DFT results

[MACE-MPA-0 (machine-learned potential)] rhombohedral ScInO₃ (R32), R32 atomic arrangement with 12% mixed pairs: ΔE relative to the R3c configuration = -4.793 meV per atom
[PET-OMAD-S (machine-learned potential)] rhombohedral GaAlO₃ (R3): ΔE relative to the R3c configuration = 5.043 meV per atom
[PBEsol] rhombohedral ScGaO₃ (R32), R32 atomic arrangement with 75% mixed pairs: ΔE relative to the R3c configuration = 13.06 meV per atom
[PBE] rhombohedral AgNbS₃ (R3), R3 atomic arrangement with 75% mixed pairs (remark: doubtful: it includes the strain energy of another functional's geometry): ΔE relative to the R3c configuration = -25.54 meV per atom
[SevenNet-0 (machine-learned potential)] ScAlO3 (R32), R3 order with 43% unlike pairs: ΔE relative to the R3c configuration = 37.52 meV per atom